Simulation summary

nickel tantalate (Cmmm) / HSE06 hybrid DFT (remark: not the ground state) / calculated bandgap energy: 3.0 eV